Simulation summary

* amorphous In-Ga-Zn-O (In:Ga:Zn = 2:2:1), O atom (bonded to 3 Ga; 3.01 Å from the defect) at interstitial H (charge +1; as a hydroxyl; nearest metals Ga at 2.4 Å, Ga at 2.4 Å, In at 2.9 Å, In at 3.1 Å and Ga at 3.1 Å): HSE06 on r2SCAN geometries (remark: such values missed their lab check; a learned potential made the glass) quadrupole coupling C_Q of ¹⁷O 4.41 MHz
* CCCCC* on Al/Co-terminated CoAl(110): optB88-vdW//rev-vdW-DF2 (remark: the same calculation in rev-vdW-DF2 missed its lab check) formation energy (against CH4(g) and H2(g)) 8.39 eV
* C (Fd-3m, No. 227), vacancy adjacent to a hydrogen interstitial defect, charge -2, spin 1/2, about Cs symmetry, nucleus: C with 4 C at 1.51 to 1.56 Å, 1.51 Å from the atom with the most spin, mean of 2 alike: HSE06 isotropic ¹³C hyperfine coupling a -8.01 MHz, axial ¹³C hyperfine coupling b (A∥ = a + 2b) 1.82 MHz, net spin on the atom (in its Voronoi cell) 0.007 electrons, net s spin on the atom (in its PAW sphere) -0.001 electrons, net p spin on the atom (in its PAW sphere) -0.004 electrons
* glassy InGaZnO4, Zn atom (neighbours O at 1.86, 1.87 and 1.92 Å; nearest metal Zn at 3.08 Å; 2.21 Å from the defect) at an O vacancy (charge +2; the missing O was bonded to 1 In, 1 Ga and 1 Zn; nearest metals In at 2.1 Å, Zn at 2.2 Å, Ga at 2.4 Å, Zn at 2.9 Å and Zn at 3.0 Å): HSE06 on r2SCAN geometries (remark: such values missed their lab check; a learned potential made the glass) quadrupole coupling C_Q of ⁶⁷Zn 58.0 MHz, field-gradient asymmetry η 0.41
* CH3CHC(O)CHCHCHCH adsorbed on Rh(111): rev-vdW-DF2 (remark: this method missed its lab check) formation energy (against CH4(g), H2O(g) and H2(g)) 5.50 eV
* star-C4 adsorbed on Al-terminated RuAl(100), star-C4: three bare carbon atoms around a fourth: rev-vdW-DF2 (remark: some starts fell apart, so it may be short-lived) net Bader charge on the adsorbate -4.33 e, work function change on adsorption (one adsorbate per 1.07 nm²) 0.49 eV, highest harmonic wavenumber of the adsorbate 1115 cm-1
* 4H-SiC (P63mc), Ba on Si's site, 4H polytype, quasi-cubic (k) Si site, charge -2, no free-carrier scattering, 1e20 defects/cm³, averaged over directions: HSE06 (partly with r2SCAN force constants) + T-matrix and Boltzmann transport (remark: the same calculation in r2SCAN missed its lab check on dopants that give free carriers; the defect's scattering is probably a little low; from a small supercell, whose images affect the defect strongly) lattice thermal conductivity at 300 K (with only the defect's force-constant change) 184 W/(m K)
* beta-Si3N4 (P63/m), P on Si's site, in its lowest form at each charge: DD-r2SCAN (remark: not checked against measurements) lowest principal value of the elastic dipole (positive if it expands the crystal) (charge -1, Fermi level at the valence band top) -5.6 eV, middle principal value of the elastic dipole (positive if it expands the crystal) (charge -1, Fermi level at the valence band top) 3.6 eV, highest principal value of the elastic dipole (positive if it expands the crystal) (charge -1, Fermi level at the valence band top) 10.9 eV
* the gas-phase reaction Al(Me-amd)(CH3)2 → Al(CH3)3 + CH3NCNCH3, Me-amd: N,N'-dimethylacetamidinate: RPBE//PBE0-D3(BJ) (remark: the same calculation in ωB97M-V missed its lab check on main-group barriers; a bond opens before this saddle, over an unknown barrier) activation enthalpy at 298 K (one step) 216.0 kJ/mol
* electron-attachment-induced cleavage of vapor-phase GaCl(AsH3) into neutral Ga(AsH3) and the atomic chlorine anion: CCSD(T)//ωB97X-D3(BJ) (remark: not checked against measurements) thermochemical threshold energy at 0 K 1.17 eV
* gaseous GeF3(NH2), name: aminotrifluorogermane: ωB97M-V//ωB97X-D3(BJ) (remark: not checked against measurements) vertical ionization energy 11.74 eV, adiabatic ionization energy 10.78 eV, adiabatic electron affinity 0.78 eV, anion vertical detachment energy 3.15 eV
* amorphous In-Ga-Zn-O (In:Ga:Zn = 1:3:2), O atom (bonded to 2 Ga and 2 Zn at 1.84 to 2.16 Å), defect-free, quenched sample 4: LAK on r2SCAN geometries (remark: such values missed their lab check; a learned potential made the glass; the sign means little, as η is near 1) quadrupole coupling C_Q of ¹⁷O -2.72 MHz
* gas-phase dissociative ionization e⁻ + CF3CH=CF2 → CF3CCF2⁺ (rearranged) + H + 2 e⁻, parent molecule: 1,1,3,3,3-pentafluoropropene: ωB97M-V//ωB97X-D3(BJ) thermochemical threshold energy at 0 K 12.70 eV
* fragmentation of adsorbed AlH(CH3)2Cl into AlH(CH3)Cl and CH3 adspecies on Al-terminated Al3Ti(110): optB88-vdW//rev-vdW-DF2 (remark: this method puts whole depositions too far uphill) reaction energy (each species adsorbed separately) -0.10 eV
* gas-phase dissociation Ir(C5Me5)(CO)2⁻ → Ir(CO)2 + C5Me5⁻: ωB97M-V//ωB97X-D3(BJ) (remark: not checked against measurements; the ion is at best metastable; a dipole-bound anion wouldn't show in this basis) dissociation energy at 0 K 2.71 eV
* cubic (zinc blende) Al0.75Sc0.25N with 12.5 cation% substitutional Be and compensating N vacancies (4.17% of N sites), stress-free, one quasi-random Al30Sc12Be6N46 cell: LDA (remark: not checked against measurements) energy relative to the wurtzite phase 80.6 meV per formula unit
* the reaction MoCl* + H* → Mo* + HCl* on Si-terminated Mo3Si(110): harmonic transition-state theory on r2SCAN+rVV10//rev-vdW-DF2 (remark: the same calculation in rev-vdW-DF2 missed its lab check on barriers) log10 of the forward rate constant in s⁻¹ (200 °C, per site at unit coverages) -6.7, log10 of the forward rate constant in s⁻¹ (300 °C, per site at unit coverages) -3.1, log10 of the forward rate constant in s⁻¹ (400 °C, per site at unit coverages) -0.5, log10 of the backward rate constant in s⁻¹ (300 °C, per site at unit coverages) 12.6
* amorphous In-Ga-Zn-O (In:Ga:Zn = 4:1:1), H atom (neighbours In at 1.84 Å (which has 4 O), In at 1.94 Å (4 O); nearest O at 2.47 and 2.66 Å) at an O vacancy holding two H (charge 0; as two H on metals; the missing O was bonded to 4 In; nearest metals In at 2.2 Å, In at 2.2 Å, In at 2.2 Å, In at 2.3 Å and In at 3.7 Å): HSE06 on r2SCAN geometries (remark: such values missed their lab check, which had only other elements; a learned potential made the glass; includes a lasting rearrangement of the glass) quadrupole coupling C_Q of ²H 0.068 MHz, field-gradient asymmetry η 0.29
* O–Na pair (neutral atoms, isolated), lowest electronic state found, head-on collision, by centre-of-mass energy: scalar-relativistic ωB97M-V (remark: not checked against measurements) distance of closest approach (at 1000 eV) 0.2926 Å, distance of closest approach (at 3000 eV) 0.1641 Å
* amorphous MoO3 with 4.1 OH per nm² (a model of molybdenum's native oxide), reaction O-[C6H11]* + MoCl5 → O-MoCl4* + [C6H11]Cl at a full inhibitor layer of 3-hexyne (bound by hexyne + H* → C6H11*; 2.7 per nm²), less one molecule per cell,, 1.46 nm² cell, gas at 10 Pa: transition-state theory on optB88-vdW//r2SCAN+rVV10 (remark: not checked against measurements; from a constrained structure, not a true saddle; one patch of a glass that a learned potential made; with estimated vibrations) log10 of the rate constant of the reaction from the adsorbed state in s⁻¹ (400 °C) -2.1
* the first transition state in the aqueous cleavage of the Ti-N bond of Ti(NH2)3-NHTi(NH2)3 (a cluster model of a nitrogen-rich nitride of Ti) by F⁻, 3 further explicit waters, etchant at 1 mol/L, a path on which the metal first binds the new group; at this point: Ti-F forms: ωB97M-V/SMD//B3LYP-D4 Ti-N Wiberg bond order (bond to the leaving group) 0.50, intrinsic atomic orbital charge on the central Ti 1.29 e, intrinsic atomic orbital charge on the leaving N -0.95 e, Ti-F Wiberg bond order (forming bond) 0.04
* clean Ru(0001), reaction Ru(PhEt)(Et-chd) → Ru(PhEt)* + Et-chd* (Ru(PhEt)(Et-chd) = (1-ethyl-1,4-cyclohexadiene)(ethylbenzene)ruthenium) at a full inhibitor layer of aniline (bound by aniline → C6H6N* + ½ H2; 1.9 per nm²), less one molecule per cell,, 1.57 nm² cell: r2SCAN+rVV10 (remark: not checked against measurements; from a constrained structure, not a true saddle) transition-state energy (relative to the separated reactants) -1.17 eV, activation barrier (from the adsorbed state) 1.87 eV, shift of the transition-state energy by the inhibitor (inhibited less uninhibited surface, each at its best site) 0.94 eV
* the intermediate in the aqueous cleavage of the Si-O bond of Si(CH3)(OH)2-OSiH3 (a cluster model of a low-k organosilicate) by water (helped by H3PO4), 3 further explicit waters, etchant at 1 mol/L, associative path; at this point: adduct: B3LYP-D4/C-PCM Si-O distance (bond to the leaving group) 1.745 Å
* an O vacancy with added N near the interface of amorphous SiO2 on amorphous InGaZnO4, 2.2 Å into the amorphous InGaZnO4 from interface 1: HSE06 (remark: one site in one model) net spin moment (charge state +1) 0.00 μB, length of the N atom's shortest bond, to O (charge state +1) 1.498 Å, intrinsic atomic orbital (IAO) charge of the N atom (charge state +1) -0.74 e
* CH3CH(C)NCHCNCCH(ads) on Ni(111): optB88-vdW//rev-vdW-DF2 (remark: the same calculation in rev-vdW-DF2 missed its lab check) formation energy (against CH4(g), NH3(g) and H2(g)) 9.33 eV
* alpha-Al2O3 (R-3c), Fe on Al's site, charge -2, spin 3/2, about C3 symmetry, nucleus: O with 3 Al at 1.78 to 1.89 Å and 1 Fe at 2.29 Å, 2.29 Å from the atom with the most spin, mean of 3 alike: HSE06 net p spin on the atom (in its PAW sphere) 0.016 electrons
* zinc blende GaN with Mg on 16.7% of the cation sites and Zr on 16.7% of the cation sites, stress-free, one quasi-random Ga32Mg8Zr8N48 cell: HSE06 on r2SCAN+rVV10 geometries (remark: this method missed its lab check) theoretical band gap (counting any defect levels) 3.1 eV
* amorphous In-Ga-Zn-O (In:Ga:Zn = 1:1:4), O atom (bonded to 1 In, 1 Ga and 2 Zn; 3.19 Å from the defect) at an O vacancy (charge +2; the missing O was bonded to 2 Ga and 1 Zn; nearest metals Zn at 2.6 Å, Ga at 3.0 Å, Zn at 3.1 Å, Ga at 3.1 Å and In at 3.1 Å): HSE06 on r2SCAN geometries (remark: such values missed their lab check; a learned potential made the glass; includes a lasting rearrangement of the glass) quadrupole coupling C_Q of ¹⁷O 1.35 MHz
* PtSi(011) slab with one Hf atom substituted at the Pt site 4.0 Å below its Si-terminated surface, axes b < a < c: RPBE on rescaled rev-vdW-DF2 geometries (remark: the same calculation in rev-vdW-DF2 missed its lab check on pure metals) substitution energy (Hf taken from solid Hf, Pt returned to solid Pt) 0.77 eV
* Cu_1 on clean GaAs(110): transition-state theory on HSE06//r2SCAN+rVV10 with r2SCAN+rVV10's prefactor (remark: the same calculation in r2SCAN+rVV10 missed its lab check on barriers; the adatom is metastable, as it's lower once it enters or rearranges the surface; only a scale, as the barrier is under 3 kT) rate per path of hopping in the easiest direction (250 °C) 2.1e+11 s⁻¹, rate per path of hopping in the easiest direction (400 °C) 3.6e+11 s⁻¹
* H2S + bare WC(0001) (W-terminated) system, coverage 1.14 per nm², intact: RPBE (remark: the same calculation in r2SCAN+rVV10 missed its lab check; at best metastable, as a reacted form is lower in r2SCAN+rVV10) adsorption energy (negative if bound) -0.56 eV
* otherwise bare Ge(001)-(2×1), reaction BH2* → BH* + H* (decomposition of an adsorbed fragment; the group's H moves to a surface Ge atom that is bonded to its site, and its B atom bonds to a surface Ge atom that is bonded to its site) at neighbouring atoms of two dimers in one row (Ge-BH2 and Ge-H), 2.56 nm² cell: HSE06-D3(BJ)//r2SCAN+rVV10 (remark: not checked against measurements; other bonds change too; the surface rearranged as it relaxed) reaction energy 0.34 eV